Calculated properties

1. Ti3Al2Cu (P-3m1): MACE-MPA-0 (machine-learned potential) volume 15.6 Å³ per atom